Calculated properties

| crystal | space group | case | method | electron affinity [eV] |
|---|---|---|---|---|
| ordered Mg0.5Zn0.5O | R-3m | (10-14) facet, terminated by MgZnO2 over MgZnO2, from the bulk band edges | r2SCAN meta-GGA | 1.98 |